DFT results

Within one-shot HSE06 on r2SCAN+rVV10 orbitals and geometries, a free-standing rutile (P42/mnm) SnO2(100) slab with 6 cation layers (2×1 cell, 3 O replaced by 2 N, done 1 times on each face per 30 Å²) (remark: not checked against measurements; the k-mesh can miss a band edge) is found to have an electron affinity measured from the bulk EC to the mean of the two surface vacuum levels of 4.95 eV.

the 6-cation-layer brookite TiO2(001) slab in vacuum (hkl in the 9.2 × 5.4 × 5.1 Å cell setting, O → 2 Cl substitution at a coverage of 1 per 50 Å² on each surface) was studied in one-shot HSE06 on r2SCAN+rVV10 orbitals and geometries (remark: not checked against measurements; one-shot gaps come out too wide in this compound; the k-mesh can miss a band edge), where its electron affinity averaged over both surfaces equals 4.92 eV and its theoretical E_gap (counting any surface states) equals 4.3 eV.

Within r2SCAN+rVV10, a P-3m1 hexagonal La2O3 (10-10) film, free-standing, 4 cation layers (Miller indices referred to a 3.9 × 3.9 × 6.1 Å cell, 2×1 surface cell, 2 H2O adsorbed per 48 Å² cell on each surface) (remark: not checked against measurements; sensitive to the arrangement of H; the k-mesh can miss a band edge) is found to have an electron affinity Eea of the termination with the higher vacuum energy, using the bulk conduction band edge of 1.34 eV and an Eea relative to the bulk conduction-band edge (face with the lower vacuum energy) of 1.12 eV.

Within r2SCAN+rVV10, a freestanding HfO2 membrane with (001) faces and 6 cation layers, derived from the polar oIII polymorph (Pca2_1) (polar c axis, 1×2 supercell, 1 F⁻ adsorbed on the positive surface and as many O replaced by F on the negative surface per 52 Å² cell) (remark: not checked against measurements; the k-mesh can miss a band edge) is found to have an electron affinity χ of the negatively poled surface of 3.48 eV and a theoretical E_gap (counting any surface states) of 4.3 eV.

Within r2SCAN+rVV10, a free-standing (101) film of 8 cation layers cut from polar orthorhombic (Pca21) Hf0.5Zr0.5O2 (polar axis c, Hf and Zr in alternate planes, with 2 H2O taken up on each face per 37 Å² cell) (remark: not checked against measurements; it may have no barrier to the lower form; sensitive to the arrangement of H; only metastable; the k-mesh can miss a band edge) is found to have an Eea relative to the bulk conduction-band edge (negatively polarised face) of 2.42 eV.